Calculated properties

TaMoB2 (space group #5)
functional: HSE06
calculated E_g: 0.00 eV

Ca2ZnO3 (space group #62)
functional: HSE06
calculated E_g: 4.67 eV

NaLiH2 (space group P4/mmm)
functional: HSE06@PBE
calculated E_g: 4.71 eV

Mg2ZnCdTe4 (space group #6)
functional: SCAN
calculated E_g: 1.85 eV

Rb2AcYS4 (space group #10), lattice fixed to that of Rb2AcYSe4
functional: PBEsol
calculated E_g: 2.52 eV

KGaGe (space group #194), lattice fixed to that of KGaSi
functional: PBEsol
remark: doubtful: the gap is so narrow that the bands may be crossed or inverted
calculated E_g: 0.12 eV

AlSiS (space group #166)
functional: rVV10
calculated E_g: 1.11 eV

RbLi2BiCl6 (space group #148)
functional: HSE06
calculated E_g: 4.77 eV